| compound | case | functional | remark | thermodynamic charge transition level ε(+3/+2) above the valence-band maximum of bixbyite In₂O₃ [eV] | thermodynamic charge transition level ε(+3/+1) above the valence-band maximum of bixbyite In₂O₃ [eV] | thermodynamic charge transition level ε(+2/+1) above the valence-band maximum of bixbyite In₂O₃ [eV] |
|---|---|---|---|---|---|---|
| In-site W complexed with added H near the boundary between amorphous Al₂O₃ and the (001) face of bixbyite In₂O₃ | depth into In₂O₃ (bixbyite) from interface 1: 6.6 Å | HISS | one site in one model; one charge is only metastable; the passivant doesn't stay bonded at the defect; the same calculation in HSE06 missed its lab check | 3.69 | 3.68 | 3.66 |